DFT results

formula & space group & method & remark & ΔH$_f$ [eV per atom] \\
\hline
CdSbP & R3m & RPA@r2SCAN & doubtful: it includes the strain energy of another functional's geometry & 0.17 \\